Computed values

crystal; space group; functional; electronic density of states near the Fermi level (within about 0.2 eV) [states/eV per atom]
CSi2; I4/mmm, tetragonal; PBEsol; 0.509